Calculations on the (001) surface of RuPS (space group P21/c) (5.4 Å film) with HSE06 yield an ionisation energy of 5.4 eV.

With HSE06, we obtain for the (10-10) surface of Fr3OI (space group P63/mmc) (14.1 Å film) an ionisation energy of 3.9 eV.

Calculations on the trigonal MgZn2P2(11-20) surface (space group P-3m1) (9.8 Å film) with HSE06 yield an ionisation energy of 5.0 eV.

Calculations on the monoclinic MgPb4Se5(100) surface (space group C2/m) (12.2 Å film) with PBEsol yield an ionisation energy of 4.4 eV.

Calculations on the monoclinic Pb2Ti3O8(110) surface (space group C2/m) (5.3 Å film) with HISS yield an ionisation energy of 7.0 eV.

Calculations on the trigonal B4P3As(11-20) surface (space group P3m1) (4.8 Å film) with PBEsol yield an ionisation energy of 5.7 eV.

Calculations on a sheet of Zr3S2Se4 (space group C2/m) (3 layers) with HSE06+D3(BJ) yield an ionisation energy of 6.3 eV.

With HSE06, we obtain for the tetragonal Ba2VO4(001) surface (space group I4/mmm) (13.3 Å film) (remark: doubtful: this k-mesh is coarse for a metal) an ionisation energy of 2.6 eV.

Calculations on a film, in (010) orientation, of CaMgO2 (about 9 Å thick, with Cu for the outermost Mg) with r²SCAN yield an ionisation energy of 4.2 eV.

With r²SCAN, we obtain for the monoclinic LiCrGe2O6(010) surface (space group C2/c) (8.5 Å film) an ionisation energy of 5.5 eV.

With TM, we obtain for a film, in (110) orientation, of CsSnS3 (about 7 Å thick) an ionisation energy of 5.1 eV.

With PBEsol, we obtain for a film, in (11-20) orientation, of HgGeS (about 9 Å thick, with Si for the outermost Ge) an ionisation energy of 5.2 eV.

Calculations on the rhombohedral MgCd2ZnS4(11-20) surface (space group R3m) (10.0 Å film) with BLYP yield an ionisation energy of 5.8 eV.

With r2SCAN+rVV10, we obtain for Cl replacing Se (Cl_Se) (site 2 of 2) in a sheet of Mo4S5Se2Te (1 in 8) (remark: doubtful) an ionisation energy of 4.4 eV.

Calculations on Bi replacing Se (Bi_Se) in a sheet of Sn2S3Se (1 in 6) with r2SCAN+D3(BJ)-ATM (remark: doubtful) yield an ionisation energy of 6.2 eV.

Calculations on the trigonal BaGaSnH(11-20) surface (space group P3m1) (6.8 Å film) with HISS+SOC yield an ionisation energy of 4.0 eV.

With HISS, we obtain for the hexagonal SrAuAs(11-20) surface (space group P6_3/mmc) (8.9 Å film) an ionisation energy of 4.1 eV.

Experiment gives AgCl (Fm-3m) an ionisation energy of 7.55 eV (UPS). Calculations on the rhombohedral AgCl(11-20) surface (space group R3m) (4.2 Å film) with HSE12 yield an ionisation energy of 7.1 eV.

With r2SCAN+SOC, we obtain for the tetragonal InGa2Te4(101) surface (space group I-42m) (10.9 Å film) an ionisation energy of 4.9 eV.

With HISS, we obtain for a sheet of ZrTiSnS6 an ionisation energy of 7.4 eV.

Calculations on a film, in (010) orientation, of OsTe2 (about 13 Å thick, with Se for the outermost Te) with MVS yield an ionisation energy of 5.2 eV.

With HISS, we obtain for the (010) surface of Sr2FeO3 (space group Immm) (7.6 Å film) an ionisation energy of 3.9 eV.

Calculations on a 2D form of monoclinic PdSnSe4 (space group C2/m) (4 layers) with LDA yield an ionisation energy of 5.6 eV.

With optB88-vdW, we obtain for a sheet of CaSn2S5 (space group Pmmn) (3 layers) an ionisation energy of 6.6 eV.

Calculations on a (100) film of TlHF2 (about 9 Å thick (on the ordered crystal's own axes)) with r²SCAN yield an ionisation energy of 7.0 eV.

With PBEsol, we obtain for the (100) surface of Cs3AuGe4 (space group Pmmn) (10.7 Å film) an ionisation energy of 2.6 eV.

Calculations on the monoclinic Ga2SSe2(010) surface (space group Cm) (9.4 Å film) with HSE06 yield an ionisation energy of 6.4 eV.

Calculations on the orthorhombic Sr2MgBi2(110) surface (space group Cmc2_1) (4.7 Å film) with optPBE-vdW yield an ionisation energy of 3.9 eV.

Calculations on a film, in (010) orientation, of Mg2BN2Br (about 10 Å thick, with P for the outermost B) with HSE06 yield an ionisation energy of 5.5 eV.

Calculations on the (001) surface of Pb3Sn2Se5 (space group Immm) (10.7 Å film) with r2SCAN+rVV10 yield an ionisation energy of 4.9 eV.

With r²SCAN, we obtain for the orthorhombic NiV2O6(010) surface (space group Amm2) (8.0 Å film) an ionisation energy of 7.1 eV.

Calculations on the orthorhombic Al5P2Sb3(100) surface (space group Imm2) (4.2 Å film) with LDA yield an ionisation energy of 5.5 eV.